| compound | symmetry | system | method | remark | formation energy [eV per atom] | expt. |
|---|---|---|---|---|---|---|
| BaBi2 | C2/m, #12 | - | BEEF-vdW | - | -0.6 | - |
| InAl4P2As3 | I-4m2, #119 | - | PBEsol | - | -0.4 | - |
| TiNiGe4 | F222 | - | MS1 | doubtful: it includes the strain energy of another functional's geometry | -0.1 | - |
| Mg4NiSTe4 | I-4 | - | PBEsol | - | -0.7 | - |
| BeMg3S4 | I-42m, #121 | - | PET-OMAD-S (machine-learned potential) | - | -1.3 | - |
| LuNi2Si3 | I4/mmm, #139 | - | PET-OMat-S (machine-learned potential) | - | -0.7 | - |
| GeSc2Te4 | I-4m2, #119 | - | PET-OMAD-S (machine-learned potential) | - | -0.8 | - |
| ZnN6 | C2, #5 | - | AM05 | doubtful: it includes the strain energy of another functional's geometry | 0.4 | ZnN6 (phase not stated): formation enthalpy 50.8 kcal/mol |
| PdHF6 | C2/m, #12 | - | rev-vdW-DF2 | - | -1.2 | - |
| CuCdGaS3 | Cm, #8 | ordering with P1 symmetry, 57% of pairs unlike | HSE06 | - | -0.7 | - |
| Ru2Al3 | I4/mmm, #139 | - | SCAN+rVV10 | - | -0.9 | - |
| C40 TaSi2 | P6422, #181 | - | HSE06 | doubtful: it includes the strain energy of another functional's geometry | -0.5 | formation enthalpy -28.5 kcal/mol (hexagonal, 298 K) |
| AgCuHgSnSe4 | Ama2, #40 | - | r2SCAN | - | -0.3 | - |
| ordered Pt2Si0.5Ge0.5 | Pmn21, #31 | - | r2SCAN | - | -0.5 | - |
| BaPtIrSi2 | I-4m2, #119 | - | MS0 | - | -0.7 | - |
| PtZn7 | Fm-3m, #225 | - | PBEsol | - | -0.2 | - |
| SrGaTaO5 | C2/c, #15 | - | r2SCAN | - | -3.0 | - |
| Sb2NaTe4 | P3m1, #156 | - | OFR2 | doubtful: it includes the strain energy of another functional's geometry | -0.1 | - |
| Ge2TiCl7F | Cm, #8 | - | r2SCAN | doubtful: it includes the strain energy of another functional's geometry | -1.5 | - |
| Rh10HfGe5 | Pm, #6 | - | r2SCAN | - | -0.6 | - |
| RhCu2Al4 | Cmmm, #65 | - | MS-PBEl | doubtful: it includes the strain energy of another functional's geometry | -0.5 | - |
| CaAu2 | P6/mmm, #191 | - | r2SCAN | - | -0.8 | - |
| Nb2InSn3 | Fdd2, #43 | - | r2SCAN | - | -0.1 | - |
| Mo2N | P-31m, #162 | - | RPA@r2SCAN | - | -0.3 | Mo2N (phase not stated): formation enthalpy -19.5 kcal/mol, or -0.2819 eV/atom (298 K) |
| Ba6W3O14 | P3, #143 | - | OFR2 | doubtful: it includes the strain energy of another functional's geometry | -2.6 | - |
| Nb2Al | I4/mmm, #139 | - | HSE06 | - | -0.2 | - |
| MgInGaSiO6 | R3, #146 | - | PBEsol | - | -2.3 | - |
| Ta4Nb5 | P-3m1, #164 | - | PBEsol | - | 0.0 | - |
| FeAl5 | P-62m, #189 | - | SevenNet-0 (machine-learned potential) | - | -0.2 | - |
| ZrTi2C3 | Immm | - | r2SCAN | - | -1.0 | - |
| La2ScInO6 | C2/m, #12 | - | PBEsol | - | -3.1 | - |
| Ni2Co5Cu | Cmmm, #65 | - | PET-OMat-S (machine-learned potential) | - | 0.1 | - |